{"formula": "HfTiO4", "sg": "P21/m", "case": "(010) surface, 7.3 Å film", "xc": "LDA+U", "ionization energy [eV]": 7.62}
{"formula": "(010) Ge3STe2 surface", "sg": "#8", "case": "t_film = 8.1 Å", "xc": "HSE06@PBE", "calculated band gap [eV]": 1.14}
{"formula": "Li3SbTe4", "sg": "#215", "case": "neutral missing Li atom, 32-atom simulation cell, with respect to the elemental phases", "xc": "PBE", "formation energy [eV]": 2.67}
{"formula": "Sc4InAlN6", "sg": "#8", "case": "Sc-site Cd (site 4 of 4), 25% Cd-doped", "xc": "PBEsol", "calculated widest gap near the Fermi level [eV]": 1.773, "calculated gap between filled and empty levels [eV]": 0.000}